PBEsol ΔSCF on r²SCAN+rVV10 geometries predicts that a surface Ga atom (bonded to 3 O, and to Cl of the adsorbate; 0.1 Å below the adsorbate-free surface's top heavy atom; Ga-O 1.80 to 1.88 Å, Ga-adsorbate Cl 2.27 Å) beside reacted SiHCl3 (split into Cl2HSi (on Ga and O) and Cl (on Ga)) on bare (010) β-Ga2O3 (surface coverage 0.73 nm⁻²) (remark: its lab check passed, but had no case like this; the surface is metastable, as it has a lower form; its calibration, in a metal, may not carry over; other products may be lower) has a binding energy Eb of the gallium 2p3/2 level with respect to the vacuum level of the surface without adsorbates (calibrated to one measured line) of 1123.86 eV.
rev-vdW-DF2 gives an ordered monolayer of the carboxylic acid C13H26O2 (R-COOH → RCOO* + ½ H2, R = dodecyl) on pristine (100) face of TiC (surface density 4.29 molecules per nm², 2 in each cell) (remark: this kind of calculation missed its lab check; such tilts were far too large) an average tail tilt angle from the surface normal of 39 deg.
r²SCAN ΔSCF on r²SCAN+rVV10 geometries gives a C atom (in a molecule with no bond to the surface; bonded to 3 H and O; one of 3 alike) of intact adsorbed Si(nPr)(OMe)3 on SiO2(101) (α-cristobalite, OSiMe3: 2.4 nm⁻², OH: 2.4 nm⁻²) (surface coverage 0.61 nm⁻²) (remark: its lab check passed, but had no case like this; one of several forms of this termination) a binding energy Eb of the carbon 1s level with respect to the vacuum level of the surface without adsorbates (calibrated to one measured line) of 291.23 eV.
RPBE on rescaled r²SCAN geometries gives an I interstitial defect in orthorhombic TiSi2 (Cmcm) (host Si forced off its site and replaced there by I, exposed to 1 bar I2 gas, compound formation suppressed) (remark: not checked against measurements; the lowest interstitial has a host atom off its site, which may take a high barrier to reach; the small cell strains the interstitial, raising its energy) a log10 of the equilibrium concentration of dissolved I in atoms per host atom at 100 °C of -120.4, a log10 of the equilibrium concentration of dissolved I in atoms per host atom at 400 °C of -69.0 and a log10 of the equilibrium concentration of dissolved I in atoms per host atom at 800 °C of -45.1.
HSE predicts that the Mg–S complex (Mg(Ga)–S(P)) in zinc blende GaP (F-43m) (most stable geometry for each charge state) (remark: not checked against measurements) has a change in defect formation energy at -1.5% volumetric strain under hydrostatic deformation, charge state 0 of 56 meV, a change in defect formation energy at +1.5% volumetric strain under hydrostatic deformation, charge state 0 of -56 meV, a change in defect formation energy at -2% biaxial strain in the (001) plane, most favorable orientation, charge state 0 of 71 meV, a change in defect formation energy at +2% biaxial strain in the (001) plane, most favorable orientation, charge state 0 of -97 meV, a formation energy at -1% strain under [110] uniaxial stress relative to the unstrained crystal, charge state 0, energetically most favourable orientation of 17 meV and a formation energy at +1% strain under [110] uniaxial stress relative to the unstrained crystal, charge state 0, energetically most favourable orientation of -25 meV.
r²SCAN with semicore states gives an O atom (bonded to 1 In and 2 Ga at 1.91 to 2.11 Å) in amorphous InGaO_x (In/Ga = 1/1) (defect-free, melt-quenched sample 7) (remark: such values missed their lab check; a learned potential made the glass) an oxygen-17 quadrupolar coupling C_Q of 4.20 MHz.
HSE06 (partly with r²SCAN force constants) + T-matrix and Boltzmann transport gives Ti substituting for B in cubic BAs (relaxation time approximation at 300 K, 1 × 10²⁰ defects per cm³ in the -1 charge state, 2 unpaired spins each, titanium displaced to an interstitial-like position next to its vacated site, excluding scattering by free carriers) (remark: the same calculation in r2SCAN missed its lab check on dopants that give free carriers; leaves out scattering by the defect's spin or reorientation; from a small supercell, whose images affect the defect strongly) a frequency below which phonons contribute 50% of κL of 1.2 THz and a mean free path below which phonons carry 50% of the heat of 2800 nm.
r²SCAN predicts that bulk ZnTe (F-43m) in which Na substitutes for 6.25% of the Zn (N_Na = 1.1×10²¹ cm⁻³) (neutral dopant repeated periodically, cell clamped at the dopant-free r2SCAN+rVV10 lattice, SO coupling ignored) (remark: not checked against measurements) has a number of delocalised holes introduced per dopant of 1.
PBEsol on HSE06 geometries gives an O vacancy (charge 0; 0.9 Å into the amorphous Hf0.5Zr0.5O2 from the SiO2/Hf0.5Zr0.5O2 interface nearest the channel's lower face; nearest its centre are Si at 1.4 Å, Zr at 2.2 Å and Zr at 2.2 Å) in a stack of Hf0.5Zr0.5O2/SiO2/Si(001) (remark: atoms' shifts narrowly missed their lab check; one small model of the interface) an initial-state O 1s binding energy shift due to the defect, for a single atom 3.7 Å from the defect centre of 0.00 eV, an initial-state Si 2p binding energy shift due to the defect, for a single atom 3.8 Å from the defect centre of 0.02 eV and an initial-state Hf 4f binding energy shift due to the defect, for a single atom 3.8 Å from the defect centre of -0.04 eV.
rev-vdW-DF2 predicts that the reaction CH3CHNHCH3* → CH3CNHCH3* + H* on Co/Si-terminated CoSi2(110) has a C-H bond length in the transition state (breaking bond) of 1.64 Å, an imaginary frequency of the transition state (magnitude, rigid slab) of 738 cm^-1, a net adsorbate charge at the transition state from Bader analysis of -0.83 e and a ΔZPE‡ (forward) of -0.17 eV.
PW6B95-D3(BJ)//ωB97X-D3(BJ) predicts that the gas-phase ligand exchange TaCp(CO)4 + Al(CH3)3 → Ta(CH3)(CO)4 + Al(CH3)2Cp (remark: not checked against measurements) has an enthalpy of reaction at 298 K of 224.4 kJ mol⁻¹.
r²SCAN+rVV10 predicts that the reaction N-H* + AlCl3 → N-AlCl2* + HCl (first ligand exchange) on AlN (10-10) surface, NH2:Al = 1:1 and H:N = 1:1 in the top layer, NH2 on Al and H on N (in-plane supercell area 0.93 nm²) (remark: this method missed its lab check on barriers; the path ends above the lowest product, and the step's own rise may be far lower) has an energetic span δE, max(Ej − Ei) with state j after state i, desorption included of 1.47 eV.